Calculated properties

r2SCAN meta-GGA predicts that orthorhombic Sr2Pd3 (No. 71) has a CIE 1976 lightness of 74, a colour parameter a* of -1, a CIE 1976 b* coordinate of -1 and a chroma C* of 1.

r2SCAN meta-GGA gives Ag4Mo2O9 (P-1) a shortest Mo–O bond length of 1.77 angstrom and a shortest Ag–O bond length of 2.12 angstrom.

r²SCAN+rVV10 predicts that monoclinic Np2SnCl8 (No. 12) has a number of electrons in occupied 3p states per Cl atom of 5.4 and a centroid of the occupied Cl 3p PDOS (E_VBM = 0) of -3.77 eV.

r2SCAN meta-GGA predicts that tau-V2Co21B6 has a local magnetic moment on V of -0.80 μB and a local magnetic moment on B of -0.08 μB.